First-principles data

With B3PW91, we obtain for GeSSe₅Sn₂ in Cm (remark: doubtful: it includes the strain energy of another functional's geometry) an energy of mixing from Sn3SSe5 and Ge3SSe5 in the P31m structure of 12.18 meV/atom.